Calculated properties

Task: estimate the DFT-PBE result for LiNbO3-type manganese metastannate (remark: doubtful).
Answer: N(E) within ~0.2 eV of EF 0.090 states/eV per atom

Q: What does DFT-PBE give for monoclinic Pt2CoIrSi4 (platinum cobalt iridium silicide) (Pm)?
A: The N(E) within ~0.2 eV of EF is 0.194 states/eV per atom.

Q: What does DFT-PBE give for CoPdSi2 (P21) (+1.5% uniaxial strain along [010])?
A: The N(E) within ~0.2 eV of EF is 0.424 states/eV per atom.

Q: What does TPSS give for tetragonal zirconium trialuminide (+3% biaxial strain in the (001) plane)?
A: The N(E) within ~0.2 eV of EF is 0.304 states/eV per atom.